Computed values

- In2Se (P63/mmc), at 4 GPa: HSE (remark: doubtful: it includes the strain energy of another functional's geometry) enthalpy relative to the Pnnm structure -36.95 meV/atom